Zn10Cu2Zr in P-1 was studied in r2SCAN meta-GGA, where its density of states within about 0.4 eV of the Fermi level equals 0.267 states/eV per atom.